first intermediate in the aqueous cleavage of the Sn-O bond of SnF3-OSi(OH)3 (a cluster model of a silicate of Sn) by HCl, 3 further explicit waters, etchant at 1 mol/L, its parts already together, a path on which the metal first binds the new group; at this point: with the bond whole and a new group other than water on the metal by B3LYP-D4/C-PCM → Sn-O distance (bond to the leaving group) 2.016 Å, Sn-Cl distance (new bond) 2.397 Å, angle between the new bond and the bond to the leaving group 94 degrees